Calculated properties

Formula; System; Method; Remark; O 1s binding energy (referenced to the vacuum level of the adsorbate-free surface, calibrated to one measured line) [eV]; O 1s CLS relative to the substrate component [eV]; O 1s initial-state shift vs. the substrate line [eV]; Relaxation contribution to the O 1s chemical shift with respect to the substrate peak [eV]
SiO2 (amorphous, dried, strained and exposed Si, free OH: 1.4/nm²); "surface O atom (bonded to Si, and to Al of the adsorbate; 1.7 Å below the adsorbate-free surface's top heavy atom) beside reacted AlCl3 (split into AlCl2 (on O) and Cl (on Si)), surface concentration Γ = 0.69 nm⁻²"; r2SCAN ΔSCF on r2SCAN+rVV10 geometries; "its lab check passed, but had no case like this; one small patch, and a learned potential made the glass; the surface is metastable, as it has a lower form; other products may be lower"; 537.07; -1.10; -0.82; -0.28